First-principles data

We ran DFT-LDA on trigonal AlGaBAs3 (P3m1) and found that its computed bandgap energy is 0.00 eV.